First-principles data

| Compound | Space group | Case | Method | Lowest optical phonon at the zone centre (negative if imaginary) [cm⁻¹] |
|---|---|---|---|---|
| Pd2AgZn | Fm-3m | at 8 GPa | GGA-PBEsol | 164.3 |
| In2Ga2SSe3 | Pm, No. 6 | - | rVV10 | 45.44 |